Simulation summary

DFT-r2SCAN predicts that trigonal lanthanum yttrium oxide LaYO₃ [P3̄m1] (-1% uniaxial strain along [0001]) has a softest optical mode frequency at q = 0 (negative if unstable) of 73.99 1/cm, an average lattice thermal conductivity at 300 K of 3.400 W m⁻¹ K⁻¹, a basal-plane (⊥ c) lattice thermal conductivity at T = 300 K of 3.378 W m⁻¹ K⁻¹, a κL along the c axis at 300 K of 3.444 W m⁻¹ K⁻¹ and a directionally averaged lattice thermal conductivity at 300 K without isotope scattering of 3.401 W m⁻¹ K⁻¹. DFT-r2SCAN predicts that tetragonal CuFr₅O₂Po [P4/mmm] (+1% uniaxial strain along [110]) has a softest optical mode frequency at q = 0 (negative if unstable) of 26.06 1/cm. PET-MAD-S 1.6 (machine-learned potential) gives triclinic In₂Si₂S₃O₃ [P1] (+1% uniaxial strain along [001]) a softest optical mode frequency at q = 0 (negative if unstable) of 59.82 1/cm. SevenNet-0 (machine-learned potential) predicts that hexagonal intermetallic LaCuAl [P6̄2m] has a softest optical mode frequency at q = 0 (negative if unstable) of 56.24 1/cm. DFT-PBEsol predicts that monoclinic Au₂RbCsBr₂F₄ [Cm] (on the lattice of CsRbAu2Cl2F4) has a softest optical mode frequency at q = 0 (negative if unstable) of 26.53 1/cm. DFT-r2SCAN predicts that tetragonal magnesium bismuth oxide MgBi₂O₆ [P4₂/mnm] has a softest optical mode frequency at q = 0 (negative if unstable) of 65.23 1/cm. DFT-PBEsol gives BaLi2AgZn [I4mm] a softest optical mode frequency at q = 0 (negative if unstable) of 80.73 1/cm. DFT-PBEsol predicts that trigonal HgCd₃Se₂Te₂ [P3m1] has a softest optical mode frequency at q = 0 (negative if unstable) of 19.81 1/cm, an average lattice thermal conductivity at 300 K of 1.584 W m⁻¹ K⁻¹, a basal-plane (⊥ c) lattice thermal conductivity at T = 300 K of 1.688 W m⁻¹ K⁻¹, a κL along the c axis at 300 K of 1.374 W m⁻¹ K⁻¹ and a directionally averaged lattice thermal conductivity at 300 K without isotope scattering of 1.596 W m⁻¹ K⁻¹. DFT-r2SCAN predicts that rhombohedral magnesium indium oxide Mg₂In₂O₅ [R3m] (+3% uniaxial strain along [0001]) has a softest optical mode frequency at q = 0 (negative if unstable) of 64.69 1/cm, a mean clamped-ion dielectric constant of 3.661, a static refractive index n(0) averaged over directions of 1.913 and a birefringence (ne − no) of -0.050. DFT-r2SCAN predicts that NaLiPdF6 [P312] has a softest optical mode frequency at q = 0 (negative if unstable) of 116.2 1/cm, a mean clamped-ion dielectric constant of 2.407, a static refractive index n(0) averaged over directions of 1.551 and a birefringence (ne − no) of -0.087. MACE-MPA-0 (machine-learned potential) predicts that orthorhombic strontium cadmium selenide Sr₂CdSe₃ [Immm] has a softest optical mode frequency at q = 0 (negative if unstable) of -67.88 1/cm. DFT-PBEsol predicts that monoclinic intermetallic Ca₄Cu₃AuGa₂ [Cm] (+1% biaxial strain in the (001) plane) has a softest optical mode frequency at q = 0 (negative if unstable) of 59.99 1/cm. DFT-r2SCAN gives WAu5 [Cmmm] a softest optical mode frequency at q = 0 (negative if unstable) of 53.11 1/cm. DFT-PBEsol gives tetragonal intermetallic HfZr₅Rh₄Cu₂ [I4mm] (+4.5% biaxial strain in the (110) plane) a softest optical mode frequency at q = 0 (negative if unstable) of 38.64 1/cm. DFT-PBEsol predicts that CdSbP [C2] (+1.5% uniaxial strain along [100], other dimensions held) has a softest optical mode frequency at q = 0 (negative if unstable) of 46.13 1/cm. PET-OMat-S (machine-learned potential) gives tetragonal manganese gallium selenide MnGa₂Se₄ [I4̄] (-3.6% biaxial strain in the (001) plane, other dimensions held) a softest optical mode frequency at q = 0 (negative if unstable) of 68.04 1/cm. rVV10 predicts that trigonal Pt₂ZrS₂Se₄ [P3m1] has a softest optical mode frequency at q = 0 (negative if unstable) of 26.27 1/cm. DFT-HSE06 predicts that tetragonal ZnAg₂SiS₄ [I4̄] has a softest optical mode frequency at q = 0 (negative if unstable) of 37.85 1/cm. PET-MAD-S 1.6 (machine-learned potential) predicts that TaWMoSi6 [Fmm2] has a softest optical mode frequency at q = 0 (negative if unstable) of 138.9 1/cm. DFT-HSE06 gives tetragonal Ga₄AsPSb₂ [I4̄] a softest optical mode frequency at q = 0 (negative if unstable) of 71.89 1/cm. DFT-PBEsol predicts that tetragonal GeSe₂ [P4₁2₁2] has a softest optical mode frequency at q = 0 (negative if unstable) of 35.78 1/cm. DFT-r2SCAN predicts that trigonal Nb₂SbAu₉ [P3̄m1] (remark: doubtful: a missing or small moment may come from starting with too little spin, or none) has a softest optical mode frequency at q = 0 (negative if unstable) of -26.56 1/cm. DFT-HSE06 gives tetragonal lithium silver gallium telluride LiAgGa₂Te₄ [I4̄] (+1.2% uniaxial strain along [110]) a softest optical mode frequency at q = 0 (negative if unstable) of 40.45 1/cm. MACE-MPA-0 (machine-learned potential) predicts that hexagonal intermetallic ZrGa₂ [P6/mmm] (+3% shear strain between [0001] and [11-20]) has a softest optical mode frequency at q = 0 (negative if unstable) of -25.29 1/cm.